First-principles data

| formula | space group | functional | unscreened plasma energy of free electrons [eV] | least unscreened plasma energy over polarisations [eV] | lowest plasmon [eV] | plasmonic quality −ε1/ε2 at 633 nm | sunlight absorbed by an opaque piece [%] | daylight through a 10 nm film [%] |
|---|---|---|---|---|---|---|---|---|
| Mg4In5Ga | P-1 | DFT-r2SCAN | 7.71 | 7.02 | 11.66 | 1.6 | 13 | 13 |
| Al4Au3La | #123 | DFT-r2SCAN | 5.61 | 3.75 | 13.63 | 0.52 | 36 | 38 |